Computed values

According to r²SCAN, a (010)-oriented surface of monoclinic NbW3Mo6 (space group P2_1/m) (8.9 Å thick film) has a surface energy of 3.12 J/m².
According to GGA-PBEsol, a (101)-oriented surface of tetragonal BaRh2B2 (space group I4/mmm) (3.7 Å thick film) has a surface energy of 1.56 J/m².
At the r²SCAN level, the (10-10) surface of ScNiAl (space group P-62m) (5.9 Å film) shows a surface energy of 1.90 J/m².
At the GGA-PBEsol level, the (100) surface of RuO2 (space group P42/mnm) (11.2 Å film) shows a surface energy of 1.66 J/m².
According to r²SCAN, a (11-20)-oriented surface of rhombohedral ordered Hf0.5Ti0.5Ni (space group R-3m) (6.2 Å thick film) has a surface energy of 2.13 J/m².
According to r2SCAN+D3(BJ), a (001)-oriented surface of cubic HfS2 (hafnium disulfide) (space group Fd-3m) (12.8 Å thick film) has a surface energy of 0.76 J/m².
According to EAM (force field), a (110)-oriented surface of orthorhombic Fe4PdNi5 (space group Pmmm) (8.2 Å thick film) has a surface energy of 1.53 J/m².
At the GGA-PBEsol level, a (100)-oriented surface of tetragonal Ta4Mo (space group I4/m) (10.9 Å thick film) shows a surface energy of 3.10 J/m².
According to HSE, a (10-10)-oriented surface of trigonal V3Mo2Cr4 (space group P-3m1) (14.4 Å thick film) (remark: doubtful: it includes the strain energy of another functional's geometry) has a surface energy of 3.57 J/m².
According to r²SCAN, the (001) surface of Pd5S2 (space group C2/c) (13.4 Å film) has a surface energy of 0.82 J/m².
According to HISS, a (001)-oriented surface of monoclinic LaAl3O6 (space group C2/c) (10.9 Å thick film) (remark: doubtful: it includes the strain energy of another functional's geometry) has a surface energy of 1.73 J/m².
According to HSE12, a (010)-oriented surface of monoclinic Sc3SiTe2 (space group C2/m) (18.0 Å thick film) (remark: doubtful: it includes the strain energy of another functional's geometry) has a surface energy of 1.45 J/m².
At the HISS level, a (001)-oriented surface of orthorhombic Au8CuIn2 (space group Immm) (11.8 Å thick film) (remark: doubtful: it includes the strain energy of another functional's geometry) shows a surface energy of 0.87 J/m².
According to SG4, a (010)-oriented surface of monoclinic Sr2ZrSnO6 (space group P2_1/c) (8.7 Å thick film) (remark: doubtful: it includes the strain energy of another functional's geometry) has a surface energy of 1.25 J/m².
At the HSE level, a (110)-oriented surface of tetragonal PdNi2Zn3 (space group P4/mmm) (5.9 Å thick film) (remark: doubtful: it includes the strain energy of another functional's geometry) shows a surface energy of 1.49 J/m².
According to GGA-PBEsol, the (100) surface of SrPtAuAl5 (space group Imm2) (8.2 Å film) has a surface energy of 1.27 J/m².
At the GGA-PBEsol level, a (100)-oriented surface of tetragonal Rb2CaCl2I2 (space group I4/mmm) (10.6 Å thick film) shows a surface energy of 0.19 J/m².
According to HISS, the (010) surface of Y4Co4Ga (space group C2/m) (4.0 Å film) (remark: doubtful: it includes the strain energy of another functional's geometry) has a surface energy of 1.19 J/m².
According to LDA, a (11-20)-oriented surface of trigonal YInSnBr6 (space group P312) (7.4 Å thick film) (remark: doubtful: it includes the strain energy of another functional's geometry) has a surface energy of 0.29 J/m².
According to PET-OMat-S (machine-learned potential), a (100)-oriented surface of tetragonal Ni2CuIn (space group I-4m2) (5.6 Å thick film) has a surface energy of 1.50 J/m².
According to MACE-MPA-0 (machine-learned potential), a (110)-oriented surface of orthorhombic MnCo3B2 (space group Fmm2) (5.4 Å thick film) has a surface energy of 2.57 J/m².
According to GGA-PBEsol, the (100) surface of K2CaBr4 (space group C2/m) (18.3 Å film) has a surface energy of 0.15 J/m².
According to r²SCAN, a (110)-oriented surface of tetragonal VSnO4 (space group I4_1md) (13.9 Å thick film) has a surface energy of 1.05 J/m².
At the r²SCAN level, a (110)-oriented surface of tetragonal Sc3RhGa2 (space group P4/mmm) (7.0 Å thick film) shows a surface energy of 1.42 J/m².
According to r²SCAN, a (110)-oriented surface of monoclinic Au4Ag7Sb (space group C2/m) (11.2 Å thick film) has a surface energy of 0.95 J/m².
At the GGA-PBEsol level, a (11-20)-oriented surface of rhombohedral PdAuBi6 (space group R-3) (7.0 Å thick film) (remark: doubtful: the cells may differ in a second way, such as a distortion that only some of them made, so their differences needn't come from the stated change) shows a surface energy of 0.56 J/m².
According to GGA-PBEsol, a (110)-oriented surface of cubic VMo (space group Fd-3m) (17.2 Å thick film) has a surface energy of 3.00 J/m².
At the PET-OMat-S (machine-learned potential) level, a (100)-oriented surface of tetragonal Zr6AuAg (space group I4/mmm) (11.2 Å thick film) shows a surface energy of 1.48 J/m².
At the optB86b-vdW level, the (11-20) surface of AuGaS2 (space group R-3m) (7.2 Å film) (remark: doubtful: it includes the strain energy of another functional's geometry) shows a surface energy of 0.40 J/m².
According to GGA-PBEsol, the (11-20) surface of MnNiSn (space group P63/mmc) (8.6 Å film) has a surface energy of 1.40 J/m².
At the GGA-PBEsol level, the (10-10) surface of Co2NiGa3 (space group P-3m1) (7.0 Å film) shows a surface energy of 1.76 J/m².
At the HSE12 level, a (101)-oriented surface of tetragonal Zr4PtSi (space group P4/mcc) (4.2 Å thick film) (remark: doubtful: it includes the strain energy of another functional's geometry) shows a surface energy of 1.94 J/m².